Computed values

compound  case  method  remark  shortest edge of the pseudocubic cell [Å]  middle edge of the pseudocubic cell [Å]  longest edge of the pseudocubic cell [Å]
tetragonal P42/nmc ZrO2 with Nd substituting 12.5% of the cation sites and charge-compensating vacancies on 3.12% of the O sites  stress-free, one quasi-random Zr28Nd4O62 cell  PBEsol  not checked against measurements  5.133  5.136  5.167